Calculated properties

GaPdSc2 (P4/mmm, #123) | r2SCAN | plasma frequency 4.56 eV | RMS Fermi velocity 5.57 ×10⁵ m/s | bulk resistivity × electron mean free path 13.7 ×10⁻¹⁶ Ω m² | lowest Drude plasma frequency 4.39 eV | ωp,max 4.87 eV | ρ × λ (best axis) 12.1 ×10⁻¹⁶ Ω m²
BiAg3S3 (R-3, #148) | r2SCAN | calculated band-gap energy 1.14 eV
TlCsGeO4 (P2_1/m, #11) | r2SCAN | VB1–VB2 splitting 0.03 eV
NpPaLiO6 (P-31c, #163) | r2SCAN | V/N 13.1 Å³ per atom
Au8Cu2Mg (C2/m, #12) | r2SCAN | absorptive part of the interband relative permittivity at 0.5 eV 79 | absorptive part of the interband relative permittivity at 0.75 eV 53 | absorptive part of the interband relative permittivity at 1 eV 23 | absorptive part of the interband relative permittivity at 1.25 eV 11 | absorptive part of the interband relative permittivity at 1.5 eV 6.7 | absorptive part of the interband relative permittivity at 2 eV 5.9
Pt9Ni2Co (P4/mmm, #123) | r2SCAN | mean Bader effective charge QB of Co 0.79 e | mean Bader effective charge QB of Ni 0.55 e | mean Bader effective charge QB of Pt -0.21 e
Mn4MgO8 (R-3m, #166) | HSE06 | calculated Eg (direct) 2.82 eV
Ba2RhIr (Amm2) | r2SCAN | CIELAB lightness 73 | a* (CIELAB colour) 0.00 | color parameter b* 0.00 | C* 0.00
Ga2Sc5Ge2 (Cmce, #64) | r2SCAN | absorptive part of the interband relative permittivity at 0.5 eV 50 | absorptive part of the interband relative permittivity at 0.75 eV 51 | absorptive part of the interband relative permittivity at 1 eV 40 | absorptive part of the interband relative permittivity at 1.25 eV 28 | absorptive part of the interband relative permittivity at 1.5 eV 20 | absorptive part of the interband relative permittivity at 2 eV 14
Cs2SiTeS2 (C2/m, #12) | r2SCAN+rVV10 | shortest Si–S distance 2.07 Å | shortest Si–Te distance 2.47 Å | shortest Cs–S distance 3.47 Å
CaPdO3 (R-3) | r2SCAN | electron effective mass m* 5.00 m0
Al3Cr2Ta4C3 (C2/c, #15) | r2SCAN | largest sphere-integrated spin magnetisation 1.93 Bohr magnetons | relative energy of the lowest-lying non-altermagnetic spin structure (lowest altermagnet taken as zero) -105 meV per magnetic atom